Simulation summary

## Na2NiAlF7 (space group Imma)
r2SCAN+U results
dE_g/dP: 10.6 meV/GPa
calculated volume deformation potential of the band gap aV: -0.77 eV
calculated rate of change of the minimum vertical gap with the natural logarithm of volume: -0.80 eV
d ln μ/d ln V of the magnetic moment μ: -0.02
incompressibility K: 72.7 GPa

## GeSeS (space group Pmm2, orthorhombic)
r2SCAN+rVV10 results
dE_g/dP: -63.4 meV/GPa
calculated volume deformation potential of the band gap aV: 1.43 eV
calculated rate of change of the minimum vertical gap with the natural logarithm of volume: 1.43 eV
incompressibility K: 22.6 GPa

## BiInMoO6 (space group P-31c, trigonal)
r2SCAN results
dE_g/dP: -42.5 meV/GPa
calculated volume deformation potential of the band gap aV: 5.27 eV
calculated rate of change of the minimum vertical gap with the natural logarithm of volume: 5.40 eV
incompressibility K: 124 GPa

## KHg2(SO3)Cl3 (space group Cmc2_1, orthorhombic)
r2SCAN+rVV10 results
dE_g/dP: -14.6 meV/GPa
calculated volume deformation potential of the band gap aV: 0.27 eV
calculated rate of change of the minimum vertical gap with the natural logarithm of volume: 0.07 eV
incompressibility K: 18.7 GPa

## CuAuF6 (space group P2_1/c, monoclinic)
r2SCAN results
dE_g/dP: 53.4 meV/GPa
calculated volume deformation potential of the band gap aV: -1.38 eV
calculated rate of change of the minimum vertical gap with the natural logarithm of volume: -0.36 eV
d ln μ/d ln V of the magnetic moment μ: -1.07
incompressibility K: 25.9 GPa

## LaWBO6 (space group P2_1, monoclinic)
r2SCAN results
dE_g/dP: -24.5 meV/GPa
calculated volume deformation potential of the band gap aV: 2.75 eV
calculated rate of change of the minimum vertical gap with the natural logarithm of volume: 2.45 eV
incompressibility K: 112 GPa

## BaSr2In6O12 (space group P-6)
r2SCAN results
dE_g/dP: 41.5 meV/GPa
calculated volume deformation potential of the band gap aV: -5.89 eV
calculated rate of change of the minimum vertical gap with the natural logarithm of volume: -6.66 eV
incompressibility K: 142 GPa

## YSb5O12 (space group R-3m, rhombohedral)
r2SCAN results
dE_g/dP: 33.0 meV/GPa
calculated volume deformation potential of the band gap aV: -3.30 eV
calculated rate of change of the minimum vertical gap with the natural logarithm of volume: -3.73 eV
incompressibility K: 100 GPa